Computed values

Co3TeO8 (space group R-3m) / r2SCAN+U / Co–O nearest-neighbor distance 1.85 Å / Te–O nearest-neighbor distance 1.96 Å
BaEuH2Br2 (space group P4mm) / r2SCAN shifted to the HSE06 gap / threshold energy for direct absorption of 1 per micrometer 3.14 eV / computed absorption edge offset above Eg 0.30 eV / threshold energy for direct absorption of 10 per micrometer 4.11 eV / absorption coefficient at 589 nm from direct transitions 0.00 per μm / η_max of an ideal 0.5 μm thick solar cell (direct transitions only) 3.8 %